First-principles data

An N atom (in C7H13HfN2; bonded to 2 H and Hf; donating an H bond to N) of the adsorbed product of the step N-Hf(C5H5)(NMe2)2* + NH3 → N-Hf(C5H5)(NH2)(NMe2)* + HNMe2 (earlier: HfCp(NMe2)3 binds at N-H and loses NMe2 as HNMe2) on β-Si3N4(0001) with 6.0 NH2 and 6.0 NH per nm² (coverage 0.67 per nm²) was studied in r²SCAN ΔSCF on r²SCAN+rVV10 geometries (remark: its lab check passed, but had no case like this; the product may have lower forms), where its core-level N 1s binding energy (from the vacuum level of the adsorbate-free surface, calibrated to one measured line) equals 401.38 eV, its core-level N 1s binding-energy shift (relative to the substrate's own line) equals 0.96 eV, its initial-state part of the N 1s shift (relative to the substrate's own line) equals 0.46 eV and its final-state (screening) part of the N 1s shift (relative to the substrate's own line) equals 0.50 eV.

Within PBEsol ΔSCF on r²SCAN+rVV10 geometries, an N atom (in C12H33HfN4; bonded to 2 C and Hf; one of 3 alike) of reacted Hf(NEtMe)4 (turned into C12H33HfN4 (with H from the slab, on O)) on a-SiO₂ with OH coverage of 4.1 nm⁻² (θ = 0.69 nm⁻²) (remark: its lab check passed, but had no case like this; one small patch, and a learned potential made the glass; the surface is metastable, as it has a lower form; other products may be lower) is found to have a core-level N 1s binding energy (from the vacuum level of the adsorbate-free surface, calibrated to one measured line) of 402.29 eV.

An N atom (in C6H16HfN2; bonded to 2 C and Hf) of the adsorbed product of the step O-H* + O-Hf(NEtMe)3* → (O)2Hf(NEtMe)2* + HNEtMe (earlier: Hf(NEtMe)4 binds at O-H and loses NEtMe as HNEtMe) on hydroxylated m-HfO₂(-111) with terminal and bridging OH coverages of 2.3 and 2.3 nm⁻² (θ = 0.76 nm⁻²) was studied in r²SCAN ΔSCF on r²SCAN+rVV10 geometries (remark: its lab check passed, but had no case like this; the product may have lower forms), where its core-level N 1s binding energy (from the vacuum level of the adsorbate-free surface, calibrated to one measured line) equals 402.62 eV.

An N atom (bonded to 2 C, and to Si of the surface) of intact adsorbed imidazole on silicon (100) surface in the 2×1 reconstruction with one chlorine atom bonded to each dimer atom (θ = 0.85 nm⁻²) was studied in r²SCAN ΔSCF on r²SCAN+rVV10 geometries (remark: a bond of the surface opens), where its core-level N 1s binding energy (from the vacuum level of the adsorbate-free surface, calibrated to one measured line) equals 406.31 eV.

Within HSE06 ΔSCF on r²SCAN+rVV10 geometries, a surface N atom (bonded to 2 H and Al, and to B of the adsorbate; donating 2 H bonds to N; 0.1 Å above the adsorbate-free surface's top heavy atom) beside intact adsorbed BF3 on AlN(0001) with 0.75 ML NH₂ and 0.25 ML NH₃ together capping every top Al atom (θ = 1.00 nm⁻²) (remark: its lab check passed, but had no case like this; the slab has an unscreened polarization field; the slab's own field lowers the top's lines by roughly 0.55 eV against the substrate's) is found to have a core-level N 1s binding energy (from the vacuum level of the adsorbate-free surface, calibrated to one measured line) of 402.59 eV and a core-level N 1s binding-energy shift (relative to the substrate's own line) of 1.83 eV.

An N atom (bonded to 2 C) of gaseous methyl isocyanide (CNMe) (in the isolated-molecule limit) was studied in RPBE ΔSCF on r²SCAN+rVV10 geometries, where its core-level N 1s binding energy (from the vacuum level, calibrated to one measured line) equals 406.53 eV and its core-level N 1s binding-energy shift (relative to N bonded to 3 H in gaseous NH3) equals 1.01 eV.

An N atom (in C6H18N3Sn; bonded to 2 C and Sn) of reacted Sn(NMe2)4 (split into C6H18N3Sn (on Ti) and C2H6N (on Ti)) on clean TiN(100) surface (θ = 0.86 nm⁻²) was studied in PBEsol ΔSCF on r²SCAN+rVV10 geometries (remark: its lab check passed, but had no case like this; other products may be lower; the hole is probably overscreened in this small cell; a charge-transfer final state, so the main line may lie higher), where its core-level N 1s binding energy (from the Fermi level, calibrated to one measured line) equals 398.57 eV and its core-level N 1s binding-energy shift (relative to the substrate's own line) equals 1.14 eV.

Within HSE06 ΔSCF, an added N atom (bonded to 1 Zn at 1.93 Å, 1 Ga at 1.94 Å and 2 Al at 1.95 to 2.03 Å; 1.2 Å into the amorphous Al2O3 from the interface) at an O vacancy with 2 N in place of 2 O beside it (charge 0; 1.3 Å into the amorphous Al2O3 from the interface) in a stack of amorphous Al₂O₃ film on amorphous InGaZn₄O₇ (remark: atoms' shifts narrowly missed their lab check; one small model of the interface; includes a wider rearrangement of the stack; atoms move off their sites) is found to have a core-level N 1s binding energy (from the valence band maximum of amorphous InGaZn4O7, calibrated to one measured line) of 394.07 eV.

Within RPBE ΔSCF on r²SCAN+rVV10 geometries, an N atom (in N2; bonded to N, and to Ir of the surface) of reacted N2O (split into N2 (on Ir) and O (on Ir)) on bare Ir(111) (coverage 0.98 per nm²) (remark: other products may be lower) is found to have a core-level N 1s binding energy (from the Fermi level, calibrated to one measured line) of 400.43 eV.

An N atom (in C4H12NSi; bonded to 2 C and Si, and to Si of the surface) of reacted SiMe2(NMe2)2 (split into C4H12NSi (on Ge and Si) and C2H6N (on Si)) on p(2×2) asymmetric-dimer phase of clean Si₀.₅Ge₀.₅(100) (θ = 0.82 nm⁻²) was studied in PBEsol ΔSCF on r²SCAN+rVV10 geometries (remark: its lab check passed, but had no case like this; one random arrangement of the alloy; other products may be lower), where its core-level N 1s binding energy (from the vacuum level of the adsorbate-free surface, calibrated to one measured line) equals 405.15 eV.

Within PBEsol ΔSCF on r²SCAN+rVV10 geometries, an N atom (bonded to 2 C) of intact adsorbed 1,2,4-triazole on Ru(0001) slab with an ordered (2×2) overlayer of O adatoms in threefold hcp positions (¼ monolayer) (θ = 0.99 nm⁻²) (remark: its lab check passed, but had no case like this) is found to have a core-level N 1s binding energy (from the Fermi level, calibrated to one measured line) of 398.82 eV.

An N atom (bonded to 3 Si at 1.73 to 1.74 Å; 2.7 Å into the amorphous SiO2 from the interface) in a stack of nitrided SiO2 on Si0.75Ge0.25(110) strained to Si was studied in HSE06 ΔSCF (remark: atoms' shifts narrowly missed their lab check; one small model of the interface), where its core-level N 1s binding energy (from the valence band maximum of Si0.75Ge0.25, calibrated to one measured line) equals 397.88 eV.